Formula  Space group  Functional  Remark  Electron effective mass [electron masses]
indium gallium aluminum phosphide (InGaAlP₃)  Cm  PBEsol  doubtful  0.35
lutetium indium gallium nitride (Lu₂InGaN₄)  Amm2  r2SCAN  -  0.23
SrPbSO6  P312  r²SCAN+rVV10  -  0.45
GeSi₁₁  P4̄m2  TASK  -  0.26
magnesium arsenide (MgAs₂)  I4₁22  HSE12s  -  0.16
BaSnSSe  Pmm2  r2SCAN  -  0.45
Li4TeSeS4  C2/m  PBEsol  -  0.35
BeZn₃S₃Se  R3m  SOGGA  -  0.25
CdIn₂SiO₆  R3  MVS  -  0.25
cesium sodium tantalum oxide (CsNaTa₂O₆)  Fm3̄m  MGGAC  -  0.43
Pb₂Zn₃S₃Se₂  R3m  r2SCAN  -  0.86
K₂NaLiSSe  Pmm2  PBEsol  -  0.28
K₂CdBrCl₃  Cm  PBEsol  -  0.39
Cd₆S₄TeSe  Cm  PBEsol  -  0.09
magnesium beryllium zinc selenide (MgBe₂Zn₂Se₅)  R3m  TASK  -  0.23
In₂Al₃As₂Sb₃  Imm2  AK13  -  0.12